First-principles data

[ωB97X-D3(BJ)] gaseous NCO⁺, triplet, cation of: the neutral radical of the isocyanato ligand: C-N distance = 1.336 Å, C-O distance = 1.124 Å, N-C-O angle = 180 degrees
[ωB97X-D3(BJ)] the transition state of the gas-phase reaction HN(CH3)2 + Si(OCH3)(OSiH3)3 → Si(OH)(OSiH3)3 + N(CH3)3, singlet path; second reactant: a molecular model of a methoxy group; surface modeled: silica: C-N distance (forming bond) = 2.09 Å, C-N Mayer bond order (forming bond) = 0.41
[ωB97X-D3(BJ)] complex between the products Si(OH)(OSiH3)3 and C6H5NHCH3 of the gas-phase reaction of C6H5NH2 with Si(OCH3)(OSiH3)3, singlet; second reactant: a molecular model of a methoxy group; surface modeled: silica: C-N distance (bond that the reaction forms) = 1.46 Å, C-N Mayer bond order (bond that the reaction forms) = 1.00
[ωB97X-D3(BJ)] gaseous CN⁻, singlet, anion of: cyano radical: C-N distance = 1.171 Å